Formula & Symmetry & System & Method & Vacuum work function [eV] \\
\hline
Y3Cu4Si2 (110) & C2/m, monoclinic & 7.6 Å thick film & MS1 & 3.83 \\